We ran a study of an altermagnet's splitting in HSE06 (with r2SCAN's k-mesh correction) on NiMnFeCl6 (space group Pnn2) (remark: from a coarse k-mesh) and found that its average altermagnetic splitting ⟨ΔE⟩ from HSE06 is 0.094 eV.

We ran a study of an altermagnet's splitting in HSE06 (with r2SCAN+U's k-mesh correction) on rutile MnF2 (space group P42/mnm) and found that its average altermagnetic splitting ⟨ΔE⟩ from HSE06 is 0.058 eV.

When Cu$_3$(OH)$_2$F$_4$ (space group P2$_1$/c, #14) is calculated with a study of an altermagnet's splitting in HSE06 (with r2SCAN's k-mesh correction) (remark: from a coarse k-mesh), the average altermagnetic splitting ⟨ΔE⟩ from HSE06 is 0.058 eV.

When MnFeF$_5$ (manganese iron fluoride) (space group C222$_1$, #20) is calculated with a study of an altermagnet's splitting in HSE06 (with r2SCAN+U's k-mesh correction), the average altermagnetic splitting ⟨ΔE⟩ from HSE06 is 0.082 eV.

We ran a study of an altermagnet's splitting in HSE06 (with r2SCAN's k-mesh correction) on PbCuO$_2$ (lead copper oxide) (space group Imma, #74) and found that its average altermagnetic splitting ⟨ΔE⟩ from HSE06 is 0.044 eV.

When Cu$_2$BeO$_3$ (copper beryllium oxide) (space group Cmc2$_1$, #36) is calculated with a test of r2SCAN's magnetic order (no splitting calculated), the average altermagnetic splitting ⟨ΔE⟩ from HSE06 is 0.000 eV.

We ran a study of an altermagnet's splitting in HSE06 (with r2SCAN+U+rVV10's k-mesh correction) on MnI$_2$ (manganese iodide) (space group Pbcn, #60) and found that its average altermagnetic splitting ⟨ΔE⟩ from HSE06 is 0.051 eV.

We ran a test of r2SCAN+U's magnetic order (no splitting calculated) on NaMnCl4 (space group P21/c) and found that its average altermagnetic splitting ⟨ΔE⟩ from HSE06 is 0.000 eV.

We ran a test of r2SCAN+U+rVV10's magnetic order (no splitting calculated) on VReBr$_6$ (vanadium rhenium bromide) (space group Pnnm, #58) and found that its average altermagnetic splitting ⟨ΔE⟩ from HSE06 is 0.000 eV.

We ran a study of an altermagnet's splitting in HSE06 (with r2SCAN's k-mesh correction) on NaCuFe2Te3S (space group Cm) (remark: from a coarse k-mesh) and found that its average altermagnetic splitting ⟨ΔE⟩ from HSE06 is 0.069 eV.

When LiNi$_4$FeF$_{12}$ (lithium nickel iron fluoride) (space group I4$_1$md, #109) is calculated with a study of an altermagnet's splitting in HSE06 (with r2SCAN+U's k-mesh correction) (remark: from a coarse k-mesh), the average altermagnetic splitting ⟨ΔE⟩ from HSE06 is 0.029 eV.

We ran a test of r2SCAN+rVV10's magnetic order (no splitting calculated) on Cs2MnS2 (space group Ibam) and found that its average altermagnetic splitting ⟨ΔE⟩ from HSE06 is 0.000 eV.